* GaIr$_3$La$_2$ (#166): r²SCAN density 13.36 g/cm³, energy above competing phases 16 meV/atom, cohesive energy 6.15 eV/atom, states at Fermi level 0.39 per eV per atom
* SnP$_2$S$_6$ (#5): r²SCAN+rVV10 density 3.02 g/cm³, cohesive energy 3.60 eV/atom